Calculated properties

compound, space group, case, theory, result
NbAu (100), Cmme, film 7.2 angstroms in thickness, PBEsol, density of states within about 0.2 eV of the Fermi level 0.718 states/eV per atom
W₂Al, P3̄m1, -, MS-PBEl, density of states within about 0.2 eV of the Fermi level 0.493 states/eV per atom; mean Fermi velocity 5.944 10⁵ m/s